Simulation summary

triclinic Ag$_{4}$Zn$_{2}$Si$_{2}$Se$_{7}$S (P1) by DFT-PBEsol → transverse speed of sound in a polycrystal 1.857 km/s, elastic Debye temperature 218.7 K
trigonal Al$_{3}$AsSb$_{2}$ (P3m1) by DFT-PBEsol → transverse speed of sound in a polycrystal 2.763 km/s, elastic Debye temperature 304.7 K
triclinic Cu$_{2}$InAlTe$_{2}$Se$_{2}$ (P1) by DFT-PBEsol → transverse speed of sound in a polycrystal 2.076 km/s, elastic Debye temperature 236.0 K
tetragonal Al$_{2}$AsSb (P$\bar{4}$m2) by SCAN → transverse speed of sound in a polycrystal 3.065 km/s, elastic Debye temperature 342.3 K
monoclinic Ba$_{3}$SiSe$_{3}$SO (Cm) by MACE-MPA-0 (machine-learned potential) → transverse speed of sound in a polycrystal 1.836 km/s, elastic Debye temperature 195.4 K
Cd4Al2PNO4 (Cm) by DFT-PBEsol → transverse speed of sound in a polycrystal 2.269 km/s, elastic Debye temperature 307.8 K
monoclinic Sc$_{6}$Pt$_{4}$AlGa (C2/m) by MACE-MPA-0 (machine-learned potential) → transverse speed of sound in a polycrystal 2.179 km/s, elastic Debye temperature 272.5 K
orthorhombic Y$_{2}$Se$_{2}$Te (Immm) by DFT-PBEsol → transverse speed of sound in a polycrystal 2.126 km/s, elastic Debye temperature 224.5 K
monoclinic Mg$_{6}$S$_{2}$Te$_{3}$Se (Cm) by DFT-PBEsol → transverse speed of sound in a polycrystal 2.039 km/s, elastic Debye temperature 224.3 K
monoclinic Sc$_{4}$ZrTi$_{3}$In$_{4}$ (C2/m) by PET-OMat-S (machine-learned potential) → transverse speed of sound in a polycrystal 2.735 km/s, elastic Debye temperature 326.1 K
orthorhombic SrScAgSe$_{3}$ (Cmcm) by DFT-PBEsol → transverse speed of sound in a polycrystal 2.099 km/s, elastic Debye temperature 245.0 K
monoclinic CdIn$_{2}$GeSbAs$_{3}$ (Cm) by DFT-r2SCAN → transverse speed of sound in a polycrystal 2.210 km/s, elastic Debye temperature 240.4 K
rhombohedral Ta$_{2}$Fe$_{3}$Mn (R$\bar{3}$m) by DFT-PBEsol (remark: doubtful) → transverse speed of sound in a polycrystal 3.011 km/s, elastic Debye temperature 431.5 K
Cd4Hg2Se4TeS (Cm) by Stillinger-Weber (force field) → transverse speed of sound in a polycrystal 1.991 km/s, elastic Debye temperature 217.1 K
HfAgNiCu (Pmmm) by DFT-PBEsol → transverse speed of sound in a polycrystal 1.938 km/s, elastic Debye temperature 265.4 K
monoclinic Ta$_{2}$Nb$_{2}$Pt (Cm) by PET-OMat-S (machine-learned potential) → transverse speed of sound in a polycrystal 2.044 km/s, elastic Debye temperature 263.5 K
tetragonal Pb$_{2}$Fe$_{2}$OS$_{2}$F$_{2}$ (I4/mmm) by DFT-PBEsol → transverse speed of sound in a polycrystal 2.190 km/s, elastic Debye temperature 290.4 K
orthorhombic HfSn$_{2}$GeO$_{8}$ (Cmm2) by DFT-PBEsol → transverse speed of sound in a polycrystal 3.696 km/s, elastic Debye temperature 543.3 K
monoclinic Ga$_{2}$Sc$_{3}$N$_{5}$ (C2/m) by DFT-PBEsol → transverse speed of sound in a polycrystal 4.929 km/s, elastic Debye temperature 743.2 K
monoclinic In$_{2}$S$_{2}$Se (Cc) by HISS+SOC → transverse speed of sound in a polycrystal 1.789 km/s, elastic Debye temperature 194.3 K
monoclinic Mg$_{6}$Ti$_{2}$NbPb$_{3}$ (C2/m) by SevenNet-0 (machine-learned potential) → transverse speed of sound in a polycrystal 1.626 km/s, elastic Debye temperature 196.7 K
cubic Mg$_{4}$SnGeO$_{8}$ (F$\bar{4}$3m) by PET-OMAD-S (machine-learned potential) → transverse speed of sound in a polycrystal 4.428 km/s, elastic Debye temperature 664.0 K
orthorhombic Re$_{4}$CoNiSn$_{6}$ (Immm) by DFT-PBEsol → transverse speed of sound in a polycrystal 2.528 km/s, elastic Debye temperature 315.0 K
orthorhombic Cs$_{2}$CaSe$_{2}$ (Ibam) by DFT-PBEsol → transverse speed of sound in a polycrystal 1.189 km/s, elastic Debye temperature 116.1 K